formula & symmetry & system & method & result \\
\hline
wurtzite MgSe & - & free holes & r²SCAN + spin-orbit coupling & absolute Seebeck coefficient S(T = 300 K) at doping level N = 1e+18 cm⁻³ 562 μV/K; absolute Seebeck coefficient S(T = 300 K) at doping level N = 1e+19 cm⁻³ 367 μV/K; absolute Seebeck coefficient S(T = 300 K) at doping level N = 1e+20 cm⁻³ 192 μV/K; absolute Seebeck coefficient S(T = 300 K) at doping level N = 1e+21 cm⁻³ 67 μV/K \\
AgHgVO4 & C2 & holes & r²SCAN + spin-orbit coupling & absolute Seebeck coefficient S(T = 600 K) at doping level N = 1e+18 cm⁻³ 741 μV/K; absolute Seebeck coefficient S(T = 600 K) at doping level N = 1e+19 cm⁻³ 542 μV/K; absolute Seebeck coefficient S(T = 600 K) at doping level N = 1e+20 cm⁻³ 344 μV/K; absolute Seebeck coefficient S(T = 600 K) at doping level N = 1e+21 cm⁻³ 152 μV/K \\
SnCrLiS4 & Imma & - & r²SCAN & rms displacement of Li along the a axis at 298 K 0.126 Å; b-axis RMS displacement of Li at 298 K 0.121 Å; u_rms of Li along c at 298 K 0.122 Å; rms displacement of Cr along the a axis at 298 K 0.078 Å; b-axis RMS displacement of Cr at 298 K 0.082 Å; u_rms of Cr along c at 298 K 0.080 Å \\
MgTe & F-43m & calculated at 300 K & r²SCAN+rVV10 & frequency below which phonons contribute 50% of κ_L 35 1/cm; frequency below which phonons contribute 90% of κ_L 74 1/cm \\